MnTi2O4 (space group Pnnm) was studied in r2SCAN meta-GGA, where its calculated band gap equals 0.1 eV.

When GaCuTe2 (I-42d) is measured, the band gap is 1.24 eV (chalcopyrite). chalcopyrite GaCuTe2 was studied in DD-r2SCANH with spin-orbit coupling, where its calculated band gap equals 1.1 eV.

Within r2SCAN+rVV10, CsB2C4N (space group #38) is found to have a calculated band gap of 0.3 eV.

Within HSE06 hybrid DFT, Nb2SrO4 (space group #57) is found to have a calculated band gap of 1.9 eV.

Within HSE06 hybrid DFT, Sn3SrO4 (space group #190) is found to have a calculated band gap of 2.4 eV.

Within r2SCAN meta-GGA, Ca4GeSi (space group P4/mmm) is found to have a calculated band gap of 0.8 eV.

Nb3LaO6 (space group #189) was studied in HSE06 hybrid DFT, where its calculated band gap equals 2.0 eV.

Be3Y2N4 (space group #69) was studied in HSE06 hybrid DFT, where its calculated band gap equals 1.7 eV.